{"formula": "NpCo2Ge2", "sg": "I4/mmm, tetragonal", "xc": "r²SCAN", "net magnetization [μB per atom]": 0.0}
{"formula": "MnVI4", "sg": "Imma, orthorhombic", "xc": "r²SCAN+rVV10", "net magnetization [μB per atom]": 0.0}